First-principles data

Crystal	Case	Theory	Remark	Activation barrier from the adsorbed reactant [eV]
elementary step BH3* → BH2* + H* on O-covered Mo(110) with 10.7 preadsorbed O atoms per nm²	1.12 nm² cell	RPBE//rev-vdW-DF2	the layer rearranges into a higher form than its reference, and a lower one may exist; the layer has a lower arrangement that the search missed	0.16